amorphous As14Te74Se12
functional: r2SCAN+rVV10
remark: a learned potential made the glass
harmonic specific heat at 500 K: 0.216 J/g·K
harmonic specific heat at 600 K: 0.217 J/g·K

amorphous In40Ga26Sn23Zn11 oxide
functional: r2SCAN+rVV10
remark: a learned potential made the glass
harmonic specific heat at 100 K: 0.174 J/g·K
harmonic specific heat at 150 K: 0.256 J/g·K
harmonic specific heat at 200 K: 0.318 J/g·K
harmonic specific heat at 250 K: 0.365 J/g·K
harmonic specific heat at 300 K: 0.398 J/g·K
harmonic specific heat at 400 K: 0.441 J/g·K

amorphous Si71B20Al9 oxynitride with 20% N
functional: r2SCAN+rVV10
remark: a learned potential made the glass
harmonic specific heat at 100 K: 0.249 J/g·K
harmonic specific heat at 150 K: 0.404 J/g·K
harmonic specific heat at 200 K: 0.539 J/g·K
harmonic specific heat at 250 K: 0.655 J/g·K
harmonic specific heat at 300 K: 0.754 J/g·K
harmonic specific heat at 400 K: 0.906 J/g·K

a-Hf21.6Al9.4Zr3.8O65.1
functional: r2SCAN+rVV10
remark: a learned potential made the glass
harmonic specific heat at 500 K: 0.398 J/g·K
harmonic specific heat at 600 K: 0.413 J/g·K

amorphous Hf90Al5La5 oxynitride with 50% N
functional: r2SCAN+rVV10
remark: a learned potential made the glass
harmonic specific heat at 500 K: 0.296 J/g·K
harmonic specific heat at 600 K: 0.306 J/g·K

a-Hf25.5Lu9.4O65.1
functional: r2SCAN+rVV10
remark: a learned potential made the glass
harmonic specific heat at 100 K: 0.118 J/g·K
harmonic specific heat at 150 K: 0.171 J/g·K
harmonic specific heat at 200 K: 0.213 J/g·K
harmonic specific heat at 250 K: 0.243 J/g·K
harmonic specific heat at 300 K: 0.266 J/g·K
harmonic specific heat at 400 K: 0.294 J/g·K

a-Al29.7Mg11.2Ca7.8O27.2N24.1
functional: r2SCAN+rVV10
remark: a learned potential made the glass
harmonic specific heat at 100 K: 0.241 J/g·K
harmonic specific heat at 150 K: 0.419 J/g·K
harmonic specific heat at 200 K: 0.572 J/g·K
harmonic specific heat at 250 K: 0.694 J/g·K
harmonic specific heat at 300 K: 0.787 J/g·K
harmonic specific heat at 400 K: 0.912 J/g·K

a-La25Ta10.7O64.3
functional: r2SCAN+rVV10
remark: a learned potential made the glass
harmonic specific heat at 500 K: 0.355 J/g·K
harmonic specific heat at 600 K: 0.364 J/g·K

a-Hf22.1Si7.5Y4.4O65.9
functional: r2SCAN+rVV10
remark: a learned potential made the glass
harmonic specific heat at 100 K: 0.134 J/g·K
harmonic specific heat at 150 K: 0.200 J/g·K
harmonic specific heat at 200 K: 0.252 J/g·K
harmonic specific heat at 250 K: 0.292 J/g·K
harmonic specific heat at 300 K: 0.322 J/g·K
harmonic specific heat at 400 K: 0.363 J/g·K

a-Ta17.9Hf12.4O69.7
functional: r2SCAN+rVV10
remark: a learned potential made the glass
harmonic specific heat at 100 K: 0.123 J/g·K
harmonic specific heat at 150 K: 0.180 J/g·K
harmonic specific heat at 200 K: 0.224 J/g·K
harmonic specific heat at 250 K: 0.257 J/g·K
harmonic specific heat at 300 K: 0.282 J/g·K
harmonic specific heat at 400 K: 0.315 J/g·K

amorphous Cu56Y21Si15Al8
functional: DFT (r2SCAN)
remark: a learned potential made the glass
harmonic specific heat at 100 K: 0.258 J/g·K
harmonic specific heat at 150 K: 0.324 J/g·K
harmonic specific heat at 200 K: 0.356 J/g·K
harmonic specific heat at 250 K: 0.374 J/g·K
harmonic specific heat at 300 K: 0.385 J/g·K
harmonic specific heat at 400 K: 0.396 J/g·K

amorphous Zr66.7Fe33.3
functional: DFT (r2SCAN)
remark: a learned potential made the glass
harmonic specific heat at 500 K: 0.309 J/g·K
harmonic specific heat at 600 K: 0.310 J/g·K

amorphous arsenic-tellurium-selenium-sulfur (13 at.% As, 15 at.% Te, 41 at.% Se and 31 at.% S)
functional: r2SCAN+rVV10
remark: a learned potential made the glass
harmonic specific heat at 500 K: 0.341 J/g·K
harmonic specific heat at 600 K: 0.344 J/g·K

a-Nb18.5Si7.9Zr3.9O69.7
functional: r2SCAN+rVV10
remark: a learned potential made the glass; the cells have voids
harmonic specific heat at 100 K: 0.209 J/g·K
harmonic specific heat at 150 K: 0.316 J/g·K
harmonic specific heat at 200 K: 0.400 J/g·K
harmonic specific heat at 250 K: 0.466 J/g·K
harmonic specific heat at 300 K: 0.516 J/g·K
harmonic specific heat at 400 K: 0.585 J/g·K

iron-cobalt-tantalum-boron amorphous alloy (45 at.% Fe, 28 at.% Co, 12 at.% Ta and 15 at.% B)
functional: DFT (r2SCAN)
remark: a learned potential made the glass
harmonic specific heat at 500 K: 0.365 J/g·K
harmonic specific heat at 600 K: 0.370 J/g·K

a-Nb6.1Ti3.8Ta1.9Te20.2O68
functional: r2SCAN+rVV10
remark: a learned potential made the glass
harmonic specific heat at 500 K: 0.468 J/g·K
harmonic specific heat at 600 K: 0.483 J/g·K

amorphous gallium-germanium-tellurium-selenium (30 at.% Ga, 10 at.% Ge, 44 at.% Te and 16 at.% Se)
functional: r2SCAN+rVV10
remark: a learned potential made the glass
harmonic specific heat at 500 K: 0.254 J/g·K
harmonic specific heat at 600 K: 0.255 J/g·K

amorphous germanium-tellurium-selenium (16 at.% Ge, 34 at.% Te and 50 at.% Se)
functional: r2SCAN+rVV10
remark: a learned potential made the glass
harmonic specific heat at 100 K: 0.196 J/g·K
harmonic specific heat at 150 K: 0.226 J/g·K
harmonic specific heat at 200 K: 0.241 J/g·K
harmonic specific heat at 250 K: 0.248 J/g·K
harmonic specific heat at 300 K: 0.253 J/g·K
harmonic specific heat at 400 K: 0.258 J/g·K

amorphous Ge29Se71
functional: r2SCAN+rVV10
remark: a learned potential made the glass
harmonic specific heat at 100 K: 0.214 J/g·K
harmonic specific heat at 150 K: 0.260 J/g·K
harmonic specific heat at 200 K: 0.284 J/g·K
harmonic specific heat at 250 K: 0.296 J/g·K
harmonic specific heat at 300 K: 0.304 J/g·K
harmonic specific heat at 400 K: 0.312 J/g·K

amorphous tin-germanium-silicon-tellurium (14 at.% Sn, 23 at.% Ge, 6 at.% Si and 57 at.% Te)
functional: r2SCAN+rVV10
remark: a learned potential made the glass
harmonic specific heat at 100 K: 0.182 J/g·K
harmonic specific heat at 150 K: 0.205 J/g·K
harmonic specific heat at 200 K: 0.215 J/g·K
harmonic specific heat at 250 K: 0.220 J/g·K
harmonic specific heat at 300 K: 0.224 J/g·K
harmonic specific heat at 400 K: 0.227 J/g·K

amorphous Ta2O5
functional: r2SCAN+rVV10
remark: a learned potential made the glass
harmonic specific heat at 100 K: 0.125 J/g·K
harmonic specific heat at 150 K: 0.184 J/g·K
harmonic specific heat at 200 K: 0.230 J/g·K
harmonic specific heat at 250 K: 0.265 J/g·K
harmonic specific heat at 300 K: 0.291 J/g·K
harmonic specific heat at 400 K: 0.326 J/g·K

cobalt-zirconium amorphous alloy (88 at.% Co and 12 at.% Zr)
functional: DFT (r2SCAN)
remark: a learned potential made the glass
harmonic specific heat at 500 K: 0.387 J/g·K
harmonic specific heat at 600 K: 0.390 J/g·K

a-Y2Hf2O7
functional: r2SCAN+rVV10
remark: a learned potential made the glass
harmonic specific heat at 100 K: 0.142 J/g·K
harmonic specific heat at 150 K: 0.212 J/g·K
harmonic specific heat at 200 K: 0.266 J/g·K
harmonic specific heat at 250 K: 0.304 J/g·K
harmonic specific heat at 300 K: 0.332 J/g·K
harmonic specific heat at 400 K: 0.366 J/g·K

amorphous silicon-arsenic-tellurium (23 at.% Si, 26 at.% As and 51 at.% Te)
functional: r2SCAN+rVV10
remark: a learned potential made the glass
harmonic specific heat at 500 K: 0.267 J/g·K
harmonic specific heat at 600 K: 0.269 J/g·K